First-principles data

Within HSE06 hybrid DFT, a substitutional magnesium impurity at the indium site (Mg(In)) in bixbyite In2O3 (charge 0, spin 1/2, on the In site with 6 O at a mean 2.19 Å, about C2 symmetry, nucleus: In with 5 O at 2.12 to 2.21 Å, 2.51 Å from the atom with the most spin, mean of 2 alike) (remark: a lower, rearranged state exists; the isotropic part lacks core polarization) is found to have an isotropic part of the ¹¹⁵In hyperfine interaction of -142 MHz and a b(¹¹⁵In) (A∥ = a + 2b) of 2.03 MHz. A substitutional iron impurity at the gallium site (Fe(Ga)) in InGaZnO4 (P2/m) (Ga and Zn ordered in rows, charge +1, spin 2, about Cs symmetry, nucleus: In with 6 O at 2.13 to 2.33 Å, 3.66 Å from the atom with the most spin, mean of 2 alike) was studied in HSE06 hybrid DFT (remark: the isotropic part lacks core polarization), where its isotropic part of the ¹¹⁵In hyperfine interaction equals 5.21 MHz and its b(¹¹⁵In) (A∥ = a + 2b) equals 0.73 MHz.